{"formula": "Al5In3P4As4", "sg": "P1, no. 1", "xc": "SCAN", "remark": "doubtful: it includes the strain energy of another functional's geometry", "ΔE_mix vs. Cm In2PAs and Cm Al2PAs [meV atom⁻¹]": 13.97}
{"formula": "Al3InP2As2", "sg": "P1, no. 1", "xc": "GFN1-xTB (tight binding)", "ΔE_mix vs. Cm In2PAs and Cm Al2PAs [meV atom⁻¹]": -170.6}
{"formula": "Al5InP3As3", "sg": "Cm, no. 8", "xc": "DFT-PBEsol", "remark": "doubtful: it includes the strain energy of another functional's geometry", "ΔE_mix vs. Cm In2PAs and Cm Al2PAs [meV atom⁻¹]": 7.017}